Calculated properties

Task: estimate the DFT (r2SCAN) result for substitutional Ga on the Ti site (GaTi) in AgTi2 (I4/mmm) (1 out of 18).
Answer: length of lattice vector a 2.915 Å, c-axis lattice parameter 11.99 Å, avg. dopant–NN distance (12 neighbors) 2.864 Å and relative change in volume per atom -0.586 %

Q: What does hybrid DFT (HSE06) give for substitutional S on the O site (SO) (site 1 of 3) in GeLaO5Sc (C2/c) (doped with 3.33% sulfur)?
A: The length of lattice vector a is 6.852 Å, the lattice parameter b is 9.334 Å, the c-axis lattice parameter is 7.535 Å, the avg. dopant–NN distance (3 neighbors) is 2.482 Å and the relative change in volume per atom is 2.819 %.

Task: estimate the hybrid DFT (HSE06) result for Ba2BrF2I (P4mm).
Answer: length of lattice vector a 4.548 Å and c-axis lattice parameter 8.149 Å

Q: What does DFT (r2SCAN) give for Se4SnY5 (I4/m)?
A: The length of lattice vector a is 9.286 Å, the c-axis lattice parameter is 5.863 Å, the density ρ is 5.775 g/cm³, the mean nearest-neighbour (NN) spacing is 2.914 Å and the minimum nearest-neighbour distance is 2.910 Å.

Q: What does hybrid DFT (HSE06) give for O7Sc2Zr2 (C2/m)?
A: The length of lattice vector a is 6.675 Å, the lattice parameter b is 8.997 Å, the c-axis lattice parameter is 5.482 Å, the density ρ is 3.946 g/cm³, the mean nearest-neighbour (NN) spacing is 1.985 Å and the cell angle beta (conventional cell) is 100.7 deg.

Task: estimate the DFT (r2SCAN) result for LaSc3Zn4 (P4/mmm).
Answer: length of lattice vector a 4.861 Å and c-axis lattice parameter 6.954 Å

Task: estimate the DFT (r2SCAN) result for AgIn2MnTe4 (I-42m).
Answer: length of lattice vector a 6.626 Å and c-axis lattice parameter 12.65 Å

Q: What does DFT (r2SCAN) give for Cr3Si4 (I4/mmm)?
A: The length of lattice vector a is 3.023 Å, the c-axis lattice parameter is 17.75 Å, the density ρ is 5.493 g/cm³, the mean nearest-neighbour (NN) spacing is 2.436 Å and the minimum nearest-neighbour distance is 2.426 Å.

Task: estimate the DFT (r2SCAN) result for As6Ga5In (P-4m2).
Answer: length of lattice vector a 4.057 Å and c-axis lattice parameter 17.25 Å

Q: What does DFT (r2SCAN) give for substitutional Hf on the vanadium site (Hf(V)) in palmierite-type strontium orthovanadate (1 out of 4)?
A: The length of lattice vector a is 5.697 Å, the c-axis lattice parameter is 20.24 Å, the avg. dopant–NN distance (4 neighbors) is 1.915 Å and the relative change in volume per atom is 3.789 %.

Task: estimate the HSE06+D3 result for MoS4Te2W2 (Cm).
Answer: length of lattice vector a 16.82 Å, lattice parameter b 3.256 Å, c-axis lattice parameter 6.857 Å, density ρ 7.766 g/cm³, mean nearest-neighbour (NN) spacing 2.455 Å and cell angle beta (conventional cell) 105.4 deg

Q: What does DFT (r2SCAN) give for substitutional Ga on the Zn site (GaZn) in AuInScZn (F-43m) (1 out of 8)?
A: The length of lattice vector a is 6.679 Å, the avg. dopant–NN distance (8 neighbors) is 2.902 Å and the relative change in volume per atom is 0.581 %.

Task: estimate the DFT (r2SCAN) result for substitutional Ir on the Ru site (IrRu) in Al2La5Ru3 (I213) (1 out of 12).
Answer: length of lattice vector a 9.960 Å, avg. dopant–NN distance (6 neighbors) 2.831 Å and relative change in volume per atom 0.284 %

Q: What does hybrid DFT (HSE06) give for Hg substituting for Na (site 2 of 2) in Na2YInI6 (R3) (1 in 6)?
A: The length of lattice vector a is 8.106 Å, the c-axis lattice parameter is 22.37 Å, the avg. dopant–NN distance (6 neighbors) is 3.364 Å and the relative change in volume per atom is 0.545 %.

Task: estimate the r2SCAN+D3(BJ) result for substitutional Br on the Se site (BrSe) (6-fold site) in Sb10Se3 (R-3m) (1 out of 12).
Answer: length of lattice vector a 4.247 Å, c-axis lattice parameter 73.65 Å, avg. dopant–NN distance (6 neighbors) 3.114 Å and relative change in volume per atom 0.650 %

Task: estimate the DFT (PBEsol) result for a (010) slab of Rh2Ti (~8 Å thick).
Answer: length of lattice vector a 5.251 Å, lattice parameter b 7.792 Å, mean nearest-neighbour (NN) spacing 2.475 Å and thickness t measured between outermost atomic centres 6.096 Å

Q: What does DFT (r2SCAN) give for S substituting for N (site 1 of 5) in InAl5N5As (P3m1) (1 in 15)?
A: The length of lattice vector a is 3.341 Å, the c-axis lattice parameter is 16.45 Å, the avg. dopant–NN distance (4 neighbors) is 2.354 Å and the relative change in volume per atom is 3.496 %.

Task: estimate the DFT (r2SCAN) result for Ti6ZnBi (Pm-3).
Answer: length of lattice vector a 5.175 Å

Q: What does DFT (PBEsol) give for substitutional Cd on the Tl site (CdTl) (site 2 of 2) in Br6InTl2Y (R3) (1 out of 6)?
A: The length of lattice vector a is 7.926 Å, the c-axis lattice parameter is 19.98 Å, the avg. dopant–NN distance (6 neighbors) is 3.076 Å and the relative change in volume per atom is -2.011 %.

Q: What does hybrid DFT (HSE06) give for substitutional Sb on the Sn site (SbSn) in magnesium hexafluorostannate (R-3) (1 out of 4)?
A: The length of lattice vector a is 5.452 Å, the c-axis lattice parameter is 13.75 Å, the avg. dopant–NN distance (6 neighbors) is 2.025 Å and the relative change in volume per atom is 1.199 %.

Task: estimate the r2SCAN+D3(BJ) result for substitutional As on the O site (AsO) (3-fold site) in orthorhombic copper germanate (1 out of 18) (remark: not the ground state).
Answer: length of lattice vector a 8.676 Å, lattice parameter b 2.962 Å, c-axis lattice parameter 4.929 Å, avg. dopant–NN distance (3 neighbors) 2.298 Å and relative change in volume per atom 7.702 %

Q: What does DFT (r2SCAN) give for a sheet of RuS?
A: The length of lattice vector a is 3.860 Å and the thickness t measured between outermost atomic centres is 2.473 Å.

Task: estimate the DFT (r2SCAN) result for substitutional Y on the Sr site (YSr) in strontium orthostannate (Cmce) (1 out of 8).
Answer: length of lattice vector a 5.780 Å, lattice parameter b 12.54 Å, c-axis lattice parameter 5.833 Å, avg. dopant–NN distance (8 neighbors) 2.598 Å and relative change in volume per atom 1.571 %

Q: What does DFT (r2SCAN) give for substitutional K on the Zr site (KZr) in Th3P4-type zirconium(IV) nitride (1 out of 12)?
A: The length of lattice vector a is 6.854 Å, the avg. dopant–NN distance (8 neighbors) is 2.709 Å and the relative change in volume per atom is 3.416 %.